DFT results

SrCu2Zn10 [Fmmm]
functional: DFT (r2SCAN)
bare intraband plasma frequency ħω_p: 5.90 eV
lowest bare plasma energy over all polarisations: 5.48 eV
energy of the lowest-lying plasmon: 11.85 eV
plasmonic quality factor −ε_1/ε_2 at 633 nm: 0.69
absorptance averaged over the solar spectrum in the opaque limit: 24 %
visible light transmittance of a 10 nm film: 18 %